DFT results

| compound | symmetry | functional | absorption cross section per unit volume of a small sphere in water from 400 to 700 nm [μm²/μm³] | absorption cross section per unit volume of a small sphere in water from 700 to 1350 nm [μm²/μm³] |
|---|---|---|---|---|
| Bi3 Ir1 | Im$\bar{3}$, No. 204 | r2SCAN+rVV10 | 10 | 2.2 |